## Si(100)-(2×1), with one NH2 and one H on each dimer, and every NH2 on the same side of the row, etch step (*Si)2(*SiH)Si(NH2) + HF(g) → (*Si)(*SiH)SiF(NH2) + *SiH (HF breaking the Si-Si back bond), 1.18 nm² cell
r2SCAN+rVV10 results
newly formed Si–F bond distance in the product state: 1.62 angstrom
newly formed Si–H bond distance in the product state: 1.49 angstrom